DFT results

At the GGA-PBEsol level, pyrochlore Y2Mn2O7 (+2% biaxial strain in the (110) plane, other dimensions held) shows a direction-averaged hole mass mh (harmonic mean) of 1.872 m_0, a maximum atom-resolved spin moment of 2.816 Bohr magnetons, an energy relative to the unstrained structure of 12.12 meV/atom and a mean biaxial stress (tension positive) of 8.992 GPa.

According to GGA-PBEsol, Y2GaInN4 [R3m] (on the lattice of Y2ScInN4) has a lowest Γ-point phonon frequency excluding acoustic modes (imaginary reported as negative) of -105.3 cm-1.